{"compound": "ZnN₂O₆", "space_group": "Pa3̄", "system": "+1.5% uniaxial strain parallel to [111]", "method": "DFT (PBEsol)", "calculated Eg [eV]": 3.4}
{"compound": "Hf3TiO8", "space_group": "P-4m2", "method": "HSE06 hybrid DFT", "calculated direct band gap [eV]": 3.899}